Calculated properties

Compound  System  Method  Remark  Quadrupole coupling C_Q of ²H [MHz]  Field-gradient asymmetry η
amorphous gallium zinc oxide with an atomic Ga:Zn ratio of 1:5  H atom (neighbours Zn at 1.67 Å (which has 3 O), Zn at 1.80 Å (4 O); nearest O at 2.71 and 2.86 Å) at interstitial H (charge -1; as H on metal; nearest metals Zn at 1.7 Å, Zn at 1.8 Å, Zn at 2.9 Å, Zn at 3.0 Å and Ga at 3.1 Å)  HSE06 on r²SCAN geometries  such values missed their lab check, which had only other elements; a learned potential made the glass; usually not the lowest form at this charge  0.059  0.28